Simulation summary

crystal, symmetry, system, method, result
Co-Cu compound CoCu8, I4/mmm, -, PBEsol, electronic DOS in a window of about ±0.2 eV centered on the Fermi energy 0.712 states/eV per atom; spin polarization P close to the Fermi level -55.00 %; Voigt–Reuss–Hill shear modulus 61.33 GPa; Hill Young's modulus EH 164.5 GPa; elastic modulus C11 280.7 GPa; elastic modulus C12 84.65 GPa
iridium nickel silicide IrNiSi4, R-3m, "Ge substituting for Si (4-fold site), substituted fraction x = 1/16", r2SCAN, electronic DOS in a window of about ±0.4 eV centered on the Fermi energy 0.226 states/eV per atom
Bi2In2Sb2Te9, Cm, "nanosheet, 1L", MS1, ionization potential 5.08 eV
ordered Y6PbAs3.5Sb3.5, R-3, two widely spaced dopants, r2SCAN, electronic DOS in a window of about ±0.4 eV centered on the Fermi energy 0.300 states/eV per atom; E(pair) − E(isolated defects) 0.059 eV
CuIrS2, C2/m, "(001) surface, 12.2 Å film", PBEsol, γ_surf 0.87 J m-2
ordered HfS0.5Se1.5, Pmn21, -, LDA, effective mass of electrons 0.49 m_0
zirconium titanium nitride ZrTiN, C2/m, "(010) surface plane, thickness t = 9.5 Å", PET-OMat-S (machine-learned potential), γ_surf 2.02 J m-2
LaPtSbO6, P312, "neutral Sb self-interstitial, calculated in a cell of 54 atoms", r²SCAN+D3(BJ), total spin moment ms of the cell 1 μB; maximum site-projected spin moment 0.211 μB
PtNi2Ga, I-4m2, "(100) surface, 3.7 Å film", r2SCAN, WF 4.94 eV
geikielite (MgTiO3), R-3, "Pd substituting for Mg, 1 in 8", PBEsol+SOC, total spin moment ms of the cell 1.989 μB; maximum site-projected spin moment 1.152 μB; maximum absolute m_orb over all atomic sites 0.184 μB
wolframite-type gallium tantalate, -, -, r2SCAN, atomic volume 10.6 A^3/atom
Mg2GeSi2O8, C2/m, "neutral Ge-on-Si antisite defect, calculated in a cell of 26 atoms", DD-r²SCANH, calculated largest energy gap near the Fermi level 6.794 eV; calculated HOMO-LUMO gap 6.794 eV